Simulation summary

1. triclinic Sb2AsBi9 [#1]: rVV10 bulk modulus 33 GPa
2. hexagonal In3Ni2Sr [#191]: PET-OMat-S (machine-learned potential) bulk modulus 66 GPa